Simulation summary

W-Mo compound W3Mo4 (I4/mmm, #139) by EAM (force field) → polycrystalline shear modulus in the Voigt-Reuss-Hill approximation 136.1 GPa, VRH Young's modulus 353.9 GPa, elastic modulus C11 487.4 GPa, elastic modulus C12 196.7 GPa, elastic modulus C13 198.6 GPa, elastic modulus C33 491.8 GPa
Mg2Cd5STe6 (Cm) by PET-OMAD-S (machine-learned potential) → polycrystalline shear modulus in the Voigt-Reuss-Hill approximation 13.02 GPa, VRH Young's modulus 35.25 GPa, νH 0.353, speed of sound (longitudinal, polycrystalline) 3.336 km s⁻¹, polycrystalline shear wave velocity 1.588 km s⁻¹, θD from elastic constants 166.9 K
ordered NiGe0.5Si0.5 (P4/nmm, #129) by PET-OMat-S (machine-learned potential) → polycrystalline shear modulus in the Voigt-Reuss-Hill approximation 45.38 GPa, VRH Young's modulus 123.8 GPa, νH 0.363, speed of sound (longitudinal, polycrystalline) 5.381 km s⁻¹, polycrystalline shear wave velocity 2.493 km s⁻¹, θD from elastic constants 361.2 K
Mg2Hg3Se4Te (Imm2) by MACE-MPA-0 (machine-learned potential) → polycrystalline shear modulus in the Voigt-Reuss-Hill approximation 14.21 GPa, VRH Young's modulus 37.94 GPa, νH 0.335, speed of sound (longitudinal, polycrystalline) 3.115 km s⁻¹, polycrystalline shear wave velocity 1.553 km s⁻¹, θD from elastic constants 165.5 K
LiInGa4Se8 (lithium indium gallium selenide) (P-42m, #111) by GGA-PBEsol → polycrystalline shear modulus in the Voigt-Reuss-Hill approximation 17.17 GPa, VRH Young's modulus 44.01 GPa, elastic modulus C11 58.64 GPa, elastic modulus C12 42.54 GPa, elastic modulus C13 20.36 GPa
Ti5Fe (Cmmm) by PET-OMat-S (machine-learned potential) → polycrystalline shear modulus in the Voigt-Reuss-Hill approximation 53.27 GPa, VRH Young's modulus 139.1 GPa, νH 0.306, speed of sound (longitudinal, polycrystalline) 6.070 km s⁻¹, polycrystalline shear wave velocity 3.209 km s⁻¹, θD from elastic constants 425.7 K
VPd2Au (R-3m) by SevenNet-0 (machine-learned potential) → polycrystalline shear modulus in the Voigt-Reuss-Hill approximation 34.56 GPa, VRH Young's modulus 96.34 GPa, energy relative to the P4/mmm phase 58.31 meV atom⁻¹, νH 0.394, speed of sound (longitudinal, polycrystalline) 4.003 km s⁻¹, polycrystalline shear wave velocity 1.676 km s⁻¹
NaCaLuH6 (sodium calcium lutetium hydride) (P-6, #174) by PET-OMat-S+D3(BJ) (machine-learned potential) → polycrystalline shear modulus in the Voigt-Reuss-Hill approximation 40.58 GPa, VRH Young's modulus 95.61 GPa, elastic modulus C11 91.12 GPa, elastic modulus C12 21.65 GPa, elastic modulus C13 23.34 GPa, elastic modulus C33 133.1 GPa